Simulation summary

Task: estimate the DFT (r2SCAN) result for Na₂Ag₄In₃ (No. 164).
Answer: B0 50 GPa

Task: estimate the hybrid DFT (HSE06) result for Rb₄HgSe₃ (No. 9).
Answer: calculated band gap 2.49 eV

Q: What does DD-r2SCANH with spin-orbit coupling give for CaIn₂P₂ (No. 194)?
A: The lowest direct band-to-band transition energy minus band gap in DD-r2SCANH is 0.22 eV.

Q: What does DFT (r2SCAN) give for YAu₃Ga₂ (No. 12)?
A: The E_f is -0.58 eV/atom.

Q: What does DFT (r2SCAN) give for FePb₂ (No. 140)?
A: The E_f is 0.29 eV/atom.

Task: estimate the DFT (r2SCAN) result for La₂₃PtAl₇₂ (No. 187).
Answer: atomic volume 22.1 A^3/atom

Q: What does r2SCAN+D4 give for the (201) surface of NbIrMoS7 (C2/m)?
A: The work function Φ is 5.48 eV.

Q: What does DFT (r2SCAN) give for the (111̄) facet of TlGa₁₅Ge₈S₈ (No. 5) (remark: may be polar)?
A: The surface energy γ is 0.69 J m-2.

Q: What does DFT (r2SCAN) give for La₂Sb₃O₉H₃ (No. 62)?
A: The net magnetization is 0.00 μB/atom.

Task: estimate the DFT (r2SCAN) result for the (113) facet of NbCuGa (No. 38).
Answer: surface energy γ 2.09 J m-2

Task: estimate the r2SCANh result for Ga₃AlNb₁₂O₃₆ (No. 8).
Answer: calculated fundamental gap including spin–orbit effects 3.92 eV, theoretical density 5.17 g/cm^3 and energy relative to the most stable decomposition products 102 meV/atom

Q: What does DD-r2SCANH with spin-orbit coupling give for BaThO₃ (No. 221)?
A: The lowest direct band-to-band transition energy minus band gap in DD-r2SCANH is 0.00 eV.